When LuSc5IrO12 [P1] is calculated with r2SCAN meta-GGA (remark: doubtful), the CBM effective mass is 2.09 m_0.
When F<sub>O</sub> (2-fold site) in CaGa<sub>2</sub>As<sub>2</sub>O<sub>7</sub> [R32, no. 155] (1/21 substitution) is calculated with HSE06 hybrid DFT, the lattice parameter a is 5.189 angstrom, the length of lattice vector c is 24.13 angstrom, the average distance from the dopant site to its 2 nearest neighbors is 1.962 angstrom and the relative change in mean atomic volume is 1.768 %.